First-principles data

DFT-PBEsol gives rhombohedral B6Co12La (space group R-3m) an enthalpy of formation of -0.40 eV atom⁻¹.
DFT-PBEsol gives cubic SeZn (space group Fm-3m) a D(E) averaged from about 0.2 eV below to about 0.2 eV above EF of 0.350 states/eV per atom and an average electron speed at the Fermi level of 4.905 10⁵ m/s.
DFT-r2SCAN predicts that BaTiO3 (space group Amm2) (+1.5% shear strain between [010] and [100]) has a me* of 0.83 m0. In the lab, unstrained BaTiO3 (phase not stated) shows an electron mass of 10 m_e (smallest effective mass, slightly oxygen-deficient).
DFT-PBEsol predicts that hexagonal AuGaHf (space group P-62m) has a C33 of 142.8 GPa, a C44 of 63.31 GPa, a ν (Hill average) of 0.372, a longitudinal acoustic velocity (polycrystalline average) of 3.764 km/s, a speed of sound (shear waves, polycrystal) of 1.701 km/s and a Debye temperature (elastic) of 218.9 K.